DFT results

* Ba6Se4S [C2/m], -2% biaxial strain in the (100) plane: GGA-PBEsol E_strain 5.414 meV/atom, direction-averaged in-plane stress σip (positive for tension) -1.097 GPa
* CSe2 [P42/mnm], at 0.5 GPa, started as P41212: HSE06+D3 average volume per atom 31.4 Å^3/atom
* Pb2SSe, sheet: HSEsol calculated VBM–CBM gap 1.82 eV
* cubic TaCo₂ [Fd3̄m]: rVV10 total magnetic moment per atom 0.21 μB/atom